Calculated properties

[RPBE] theta-phase CuAl2, (101)[010] symmetric tilt GB, Ni on Cu site, one solute per 0.92 nm² of boundary area (remark: not checked against measurements; a lower structure of the clean boundary exists): minimum segregation energy over all sites, relative to a substitutional site in bulk CuAl2 (negative if bound) = -0.10 eV